| Compound | Case | Theory | Remark | Result |
|---|---|---|---|---|
| wurtzite Al0.67Sc0.33N with In on 16.7% of the cation sites | stress-free, one quasi-random Al24Sc16In8N48 cell, uniform polarization reversal through the layered hexagonal structure | r2SCAN+rVV10 | not checked against measurements | polarization switching barrier 122.8 meV per formula unit; E_reversed − E_initial (dopants fixed in place) 2.5 meV per formula unit; P_s = ΔP/2 along the c axis 109.0 μC cm⁻² |
| aqueous cleavage of the Sn-O bond of Sn(OH)3-OGa(OH)2(H2O) (a cluster model of an oxide of In, Ga, Zn or Sn, such as IGZO or ITO) by HF2⁻ | 3 additional explicit waters, etchant concentration 1 mol/L, via initial coordination of the entering group to the metal | ωB97M-V/C-PCM//B3LYP-D4 | this method missed its lab check; the metal has fewer neighbors than in many solids, so may react far more easily than its film; the metal may hold too few waters; ωB97M-V's barriers on metals are below measured ones; forms with a further bridge, which can be much lower, were left out | maximum Gibbs energy rise from the reactants or any minimum to a later transition state at 25 °C 51.7 kJ/mol; log₁₀(k_TST/s⁻¹) per bond (25 °C, [etchant] = 1 M) 3.7 |